Compound; System; Functional; Shortest Cl–Ir interatomic distance [Å]; Cl solute Bader net charge [e]; Normal expansion relative to the clean grain boundary [Å]
chlorine-containing Σ = 7 (321)[-111] symmetrical tilt boundary in face-centred cubic Ir; solute in place of Ir, solute density per area 1.21 nm⁻²; DFT (r2SCAN); 2.34; -0.33; 0.04